Computed values

Compound & Space group & Method & max. Γ phonon freq. (computed cell) [cm⁻¹] & Alloy formation enthalpy from the C2/m parent compounds KTlO and CsTlO [meV per atom] \\
\hline
CsKTl$_2$O$_2$ & P$\bar{1}$, No. 2 & r2SCAN meta-GGA & 371.1 & 14.01 \\